DFT results

Zn2Al3CrO8 (R-3m)
functional: HSE06
largest atom-resolved magnetic moment: 2.46 μ_B
magnetisation μ_0M: 0.00 T
magnetic energy difference ΔE = E_other − E_FM (lowest-energy other order): -2 meV per magnetic atom